Crystal	Space group	Case	Functional	Remark	Result
gas-phase abstraction Rh(acac)3 + CH3 → Rh(CH3C(O)CHC(CH2)O)(acac)2 + CH4	-	acac: acetylacetonate	ωB97X-D3(BJ)	-	charge on Rh in the first product from Hirshfeld population analysis 0.56 e; d(C–H) of the new bond in the second product 1.10 Å; Mayer bond order of the second product's new carbon–hydrogen bond 1.00; q(C) (Hirshfeld, second product) -0.17 e
Mg3CdTe4	P-43m	Hf on Mg's site, an ordered alloy	r²SCAN+rVV10 with HSE06 band edges	such peaks were too low in GaN	PL peak position for radiative hole capture by the +1 charge state 1.24 eV
amorphous In-Ga-Zn oxide (In:Ga:Zn = 1:3:6)	-	O atom (bonded to 1 In and 3 Zn; 2.73 Å from the defect) at an O vacancy with one H 4.2 Å away (charge -1; as H on metal; the missing O was bonded to 1 Ga and 3 Zn; the metals nearest to the vacant site are Zn at 1.4 Å, Zn at 1.4 Å, Zn at 1.6 Å, Zn at 3.4 Å and Zn at 3.4 Å)	LAK on r²SCAN geometries	such values missed their lab check; a learned potential made the glass; metals trap two of the electrons, and in HSE06 such forms are almost never as stable as charge +1	C_Q(¹⁷O) 2.33 MHz
the reaction MoH2(cyclo[CCHCHCHCH])(Cp)* → MoH2(Cp)* + cyclo[CCHCHCHCH]* on Si-terminated Mo5Si3(110)	-	-	harmonic transition-state theory on r²SCAN+rVV10//rev-vdW-DF2	the same calculation in rev-vdW-DF2 missed its lab check on barriers	log10 of the forward rate constant in s⁻¹ at 200 °C 8.9; log10 of the forward rate constant in s⁻¹ at 300 °C 9.7; log10 of the forward rate constant in s⁻¹ at 400 °C 10.2; log10 of the backward rate constant in site⁻¹ s⁻¹ at 300 °C and unit coverages -0.3
GaSb (F-43m) at a substitutional Ge doping level of 5.5×10²⁰ cm⁻³ (Ga-site dopant fraction x = 3.12%)	-	periodic array of neutral dopants, at the undoped r2SCAN+rVV10 lattice, no spin-orbit coupling	r²SCAN	not checked against measurements	rms electron–impurity matrix element times supercell volume at momentum transfer 0.89 Å⁻¹, 0.14 eV from the band edge 130 eV Å³
an O vacancy with added N near the interface of HfO2/SiO2 on Si(001)	-	0.1 Å into the amorphous SiO2 from interface 1, the upper (001) face of Si against SiO2	r²SCAN	one site in one model; not checked against measurements	detachment energy of nitrogen as a free atom, with the charge state staying at 0 5.31 eV; binding energy Eb with respect to a free N atom (EF at the Si VBM, Eb > 0 if bound) 5.31 eV; dissociation energy to release a free N atom with the Fermi level at midgap of Si (positive if bound) 5.46 eV; N binding energy with respect to the isolated atom, Fermi energy at the conduction-band edge of Si (positive if binding is favourable) 5.84 eV
shorted FeCAP made of (001)-oriented Pca21 Hf0.5Zr0.5O2 and W(110) electrodes	-	8 cation planes thick, ordered alloy, bcc W strained to fit the film, abrupt single-domain model, polarization counted from cubic fluorite, with Mg in place of all the outermost cations and 1 O removed for each outermost cation at its top interface, polarized toward the top interface	PBEsol on r²SCAN+rVV10 geometries	the same calculation in HSE06 missed its lab check; the film became distorted at an interface	electron barrier height for polarization directed away from the interface 1.37 eV; φBn at the interface where P points from the film into the electrode 2.07 eV; Φp (P pointing away from the interface) 2.68 eV; EF − EV at the interface that the polarisation points towards 1.97 eV
gas-phase dissociative electron attachment e⁻ + FeCpH(CO) → FeH(CO) + Cp⁻	-	-	CCSD(T)//ωB97X-D3(BJ)	not checked against measurements; some of this molecule's thresholds have a large triples correction	Eth (thermochemical, 0 K) 1.73 eV
(0001)-oriented β-Si3N4 with 6.0 OH and 6.0 NH surface species per nm²	-	band of the Si-O stretch of OH bonded to Si (3 modes per cell) at the reacting site before the step O-H* + HfCl4 → O-HfCl3* + HCl, 1.5 nm² cell	PBEsol	not checked against measurements; rough, from few k-points	infrared band strength per cell, summed over the two in-plane axes 410 km/mol
Bi interstitial in a-Ta50Si20N30	-	relaxed from the largest voids, mean over sites	PBEsol on r²SCAN geometries	the same calculation in r2SCAN missed its lab check; a learned potential made the glass; single hops understate the barrier to diffusion	migration barrier of the lowest-energy single hop, relative to its starting site 2.52 eV
product complex (PC) for the silylation WOF4(g) + SiHCl3(g) → WO(SiCl3)F3(g) + HF(g)	-	singlet	ωB97M-V//ωB97X-D3(BJ)	not checked against measurements	enthalpy relative to the separated reactants at 298 K 88.5 kJ mol⁻¹
pristine (111) facet of Au	-	ordered monolayer of the phosphonic acid C18H39O3P (R-PO(OH)2 → RPO3* + H2, R = octadecyl), 4.58 molecules per nm², 1 per cell	optB88-vdW on rev-vdW-DF2 geometries	not checked against measurements; without the herringbone reconstruction	monolayer formation energy per molecule from the uncoated substrate and the vapor (negative values favorable) -0.90 eV
clean cobalt (0001) surface	-	reaction Me* + H* → CH4 (ligand's removal by adsorbed hydrogen; following CH4 → Me* + H*), 0.84 nm² cell	r²SCAN+rVV10	not checked against measurements; a higher saddle may lie on the way	forward activation energy 1.24 eV; energy barrier of the reverse surface reaction, from adsorbed products 0.88 eV
TiAl	P4/mmm	L10 structure, in biaxial tension in (100), equal strains in the plane, free along its normal	RPBE	-	mean in-plane true stress σ∥ (biaxial ε = 9.6%) 8.56 GPa; mean in-plane true stress σ∥ (biaxial ε = 10%) 8.52 GPa; mean in-plane true stress σ∥ (biaxial ε = 10.5%) 8.38 GPa; mean in-plane true stress σ∥ (biaxial ε = 11%) 7.90 GPa; mean in-plane true stress σ∥ (biaxial ε = 12%) 5.53 GPa
Sn-O hydrolysis step in acidic wet etching of SnO (modeled by the Sn(OH)-OSnOH cluster) with aqueous H3O⁺	-	3 further explicit waters, etchant at 1 mol/L, hydrolysis	ωB97M-V/SMD//B3LYP-D4	this method missed its lab check; rough, as its top isn't a saddle; the metal has fewer neighbors than in many solids, so may react far more easily than its film; the metal may hold too few waters; ωB97M-V's barriers on metals are below measured ones; forms with a further bridge, which can be much lower, were left out	gas-phase electronic energy term in the Gibbs free energy barrier ΔG‡ at 25 °C 63.5 kJ mol⁻¹; solvation contribution to the Gibbs free energy of activation (implicit solvent, 25 °C) -17.9 kJ mol⁻¹; zero-point energy contribution to the Gibbs free energy of activation at 25 °C -6.2 kJ mol⁻¹; finite-temperature enthalpy correction to the Gibbs free energy barrier (without ZPVE) at 25 °C -0.1 kJ mol⁻¹; contribution of the entropy of activation to ΔG‡ at 25 °C (−TΔS‡) -1.0 kJ mol⁻¹
beta-gallium oxide	-	Ca_Ga defect, charge +1, spin 1, on the Ga site with 6 O at a mean 2.00 Å, about C1 symmetry, nucleus: O with 3 Ga at 1.91 to 2.06 Å, 4.92 Å from the atom with the most spin	DD-PBE0 on HSE06 geometries	-	¹⁷O isotropic hyperfine coupling constant -38.0 MHz; electron–nuclear dipolar coupling constant T for ¹⁷O (A∥ = A_iso + 2T) -31.4 MHz; quadrupolar coupling constant χ of oxygen-17 -2.49 MHz; N↑ − N↓ in the atom's Voronoi cell 0.382 electrons
α-cristobalite SiO2(101) with a single-silanol density of 4.9 nm⁻²	-	band of the torsion of OH bonded to Si (one mode per cell) at the reacting site before the step Hf-O-H* + SiCl4 → Hf-O-SiCl3* + HCl (earlier: HfCl4 binds at O-H and loses Cl as HCl, then H2O replaces the grafted group's Cl with OH, releasing HCl (three times)), 1.6 nm² cell	PBEsol	not checked against measurements	infrared intensity per cell for polarization perpendicular to the surface 4.4 km/mol
Nb4N3	I4/mmm	Cl trapped at a vacancy of Nb, the lowest of the inequivalent Nb sites	RPBE on rescaled r²SCAN geometries	not checked against measurements	common logarithm of the vacancy content per matrix atom that puts half of the Cl in Cl–vacancy complexes at 100 °C -35.9; common logarithm of the vacancy content per matrix atom that puts half of the Cl in Cl–vacancy complexes at 400 °C -20.3; common logarithm of the vacancy content per matrix atom that puts half of the Cl in Cl–vacancy complexes at 800 °C -13.1
interstitial hydrogen in amorphous indium gallium zinc oxide (In:Ga:Zn = 10:1:1)	-	mean over sites	HISS + transition-state theory with r²SCAN prefactors	a learned potential made the glass; not checked against measurements; in r2SCAN it would probably ionise first at some sites	log10(k/s⁻¹) of the lowest-barrier metal-to-metal H hop at 100 °C, q = -1 0.2; log10(k/s⁻¹) of the lowest-barrier metal-to-metal H hop at 250 °C, q = -1 3.9; log10(k/s⁻¹) of the lowest-barrier metal-to-metal H hop at 400 °C, q = -1 6.0
gallium nitride	-	B_Ga–Fe_Ga center, charge +1, spin 3, about C1 symmetry, nucleus: Fe with 4 N at 1.94 to 2.06 Å, part of the defect and with the most spin	PBEsol on HSE06 geometries	a state with opposed spins is lower; not HSE06's ground state	N↑ − N↓ in the atom's Voronoi cell 3.844 electrons
aluminum nitride	-	Sc_Al–Zr_Al center, charge 0, spin 1/2, about C1 symmetry, nucleus: Sc with 4 N at 2.05 to 2.10 Å, part of the defect, 3.02 Å from the atom with the most spin	r²SCAN on HSE06 geometries	not checked against measurements; the sign means little, as η is near 1	scandium-45 quadrupole coupling constant (QCC) 15.3 MHz
Zn2SnO4 (P4122), with 25% of Sn replaced by Sb (3.1 × 10^21 cm^-3)	-	periodic array of neutral dopants, at the undoped r2SCAN lattice, no spin-orbit coupling	LAK on r²SCAN geometries	not checked against measurements	Fermi level relative to the conduction band minimum 1.776 eV
interstitial O in amorphous InGaZnO4 of low density (4.75 g/cm³)	-	at a site where it rests at charge 0 as a peroxide ion, with O bonded to Ga at 1.91 Å, Zn at 2.03 Å, and O bonded to Ga at 1.89 Å, Zn at 2.20 Å, Fermi level at the conduction band minimum, against ½O2	r²SCAN	a learned potential made the glass; not checked against measurements, and a related check on crystals missed; one site in one model; a lower form exists	E_f (q = 0) 0.91 eV
m-ZrO2 (111) slab in vacuum (P21/c, 6 cation layers)	-	bare, doped with 2 Al for Zr and 1 O vacancy per 49 Å² cell, dopants in the second cation layer	r²SCAN+rVV10	not checked against measurements	average bond-vector distortion on doping, cation layer 1 counted from the dopant side 0.75 Å; average bond-vector distortion on doping, cation layer 2 counted from the dopant side 0.54 Å; average bond-vector distortion on doping, cation layer 3 counted from the dopant side 0.08 Å; average bond-vector distortion on doping, cation layer 4 counted from the dopant side 0.03 Å; average bond-vector distortion on doping, cation layer 5 counted from the dopant side 0.01 Å; average bond-vector distortion on doping, cation layer 6 counted from the dopant side 0.00 Å